First-principles data

Boltzmann equation in PET-MAD, on a structure that the potential relaxed and DFT didn't run on TiGeO4 in No. 65, temperature: 300, grain: 20 finished: directionally averaged lattice contribution to the thermal conductivity at 300 K (MLFF + BTE) = 18.71 W/m·K, maximum directional lattice thermal conductivity κ_lat at T = 300 K (BTE with MLIP force constants) = 25.10 W/m·K, lattice thermal conductivity along the least conductive direction at 300 K (BTE, machine-learned potential) = 14.48 W/m·K, lattice thermal conductivity anisotropy ratio κ_max/κ_min at 300 K (BTE, machine-learned potential) = 1.73, mean lattice contribution to the thermal conductivity at 300 K with all elements monoisotopic (Boltzmann equation, machine-learnt potential) = 19.00 W/m·K, MLIP-predicted mean relative line width of the phonon modes at 300 K from the Peierls-Boltzmann equation = 2.49 %